Calculated properties

We ran AM05 on Ag substituting for Pt in SrMg2PtSi (I4mm) (1 in 5) (remark: doubtful: it includes the strain energy of another functional's geometry) and found that its substitution energy is 1.30 eV. We ran PBEsol on the (11-20) surface plane of rhombohedral SnSi3C (R3m) (7.4 Å slab) (remark: doubtful: the cell isn't fully relaxed) and found that its work function is 4.61 eV.